Simulation summary

Crystal & Symmetry & System & Functional & Remark & Largest shift of a host atom [Å] \\
\hline
Zr3Se4Te2 & P3m1 & neutral F interstitial, 36-atom cell & rVV10 & - & 0.473 \\
SnC & I-4m2 & neutral H interstitial, under -1.5% of biaxial strain in the (001) plane, 32-atom cell & GGA-PBEsol & - & 0.590 \\
Ba2SrTi3O9 & P4mm & neutral Li interstitial, 30-atom cell & DFT-LDA & - & 0.332 \\
In2GaAlP4 & Pmm2 & neutral Ga interstitial, 32-atom cell & GGA-PBEsol & - & 0.112 \\
L12 Au$_{3}$Pt & No. 221 & neutral Au$_{i}$, supercell of 32 atoms & r²SCAN & - & 0.501 \\
monoclinic HfSi$_{2}$Ti & No. 11 & neutral Hf$_{i}$, supercell of 32 atoms & GGA-PBE & - & 2.979 \\
hexagonal C$_{2}$SiTa$_{4}$Zn & No. 187 & neutral N$_{i}$, supercell of 32 atoms & GGA-PBEsol & - & 0.149 \\
HfTiGeSi3 & C2 & neutral B interstitial, 36-atom cell & GGA-PBEsol & - & 0.307 \\
tetragonal NZr & No. 139 & neutral H$_{i}$, (001)-oriented, in-plane biaxial strain of +3%, supercell size 32 atoms & GGA-PBE & - & 0.155 \\
monoclinic Se$_{5}$Te$_{3}$W$_{4}$ & No. 8 & neutral Se$_{i}$, supercell of 24 atoms & rVV10 & doubtful: the cells may differ in a second way, such as a distortion that only some of them made, so their differences needn't come from the stated change & 1.073 \\
rock-salt PbTe & No. 225 & neutral Cu$_{i}$, supercell of 32 atoms & GGA-PBEsol & - & 0.239 \\
diamond cubic Sn & - & neutral Li$_{i}$, supercell of 32 atoms & GGA-PBEsol & - & 0.080 \\
GaN & - & neutral Cu$_{i}$, supercell of 36 atoms & GGA-PBEsol & - & 0.137 \\
Se & P3121 & neutral Cu interstitial, 27-atom cell & PBE+D3(BJ) & - & 0.450 \\
tetragonal CTa & No. 139 & neutral O$_{i}$, (001)-oriented, in-plane biaxial strain of -1.6%, supercell size 32 atoms & GGA-PBE & - & 0.343 \\
Mg2CdZnTe4 & P3m1 & neutral Li interstitial, 32-atom cell & GGA-PBE & - & 0.105 \\
sulvanite-type Cu$_{3}$S$_{4}$Ta & - & neutral S$_{i}$, supercell of 32 atoms & GGA-PBE & - & 1.024 \\
rhombohedral PtTe & No. 166 & neutral N$_{i}$, supercell of 28 atoms & GGA-PBEsol & - & 0.294 \\
tetragonal HfO$_{4}$Zr & No. 115 & neutral Vac$_{O}$ (next to 2 Zr), supercell of 24 atoms & GGA-PBEsol & - & 0.082 \\
rhombohedral O$_{3}$Rh$_{2}$ & No. 167 & neutral H$_{i}$, supercell of 40 atoms & GGA-PBE & - & 0.514 \\
orthorhombic O$_{6}$PbSrTi$_{2}$ & No. 25 & neutral O$_{i}$, supercell of 30 atoms & GGA-PBE & - & 0.781 \\
wurtzite SZn & No. 186 & neutral Li$_{i}$, supercell of 36 atoms & GGA-PBE & - & 0.139 \\
rhombohedral AlInN$_{4}$Sc$_{2}$ & No. 166 & neutral N$_{i}$, supercell of 32 atoms & GGA-PBEsol & - & 0.356 \\
trigonal MoSe$_{2}$Te$_{2}$W & No. 156 & neutral H$_{i}$, supercell of 24 atoms & rev-vdW-DF2 & - & 0.057 \\